Computed values

Li2MnSnS4 [No. 7]
functional: DFT (r2SCAN)
maximum local magnetic moment: 4.20 Bohr magnetons
magnetization: 0.00 T
energy gain of the FM state over the most stable alternative spin configuration: -6 meV per magnetic atom